With MACE-MPA-0 (machine-learned potential), we obtain for GeSiO4 [C2221] a cell volume per atom of 15.7 Å^3/atom.

With PBE+D3(BJ), we obtain for the (110) surface plane of fcc LaH3 (11.7 Å film) an E_vac − E_VBM of 2.46 eV.

Calculations on germanium replacing silicon (site 2 of 2) in Mg4SnSi3N8 [C2] (1 in 6) with HSE06@PBE yield a calculated widest gap in the density of states around EF of 3.933 eV and a calculated HOMO-LUMO energy gap ΔEHL of 3.933 eV.

With PET-OMAD-S (machine-learned potential), we obtain for AuCuSn2 [P-3m1] a minimum optical phonon frequency ω_min at the Γ point (imaginary modes negative) of 81.46 cm-1.